{"formula": "Mg3Y3AgSi2", "sg": "P-62m", "xc": "r²SCAN", "remark": "doubtful", "ρ(300 K) [μΩ cm]": 59}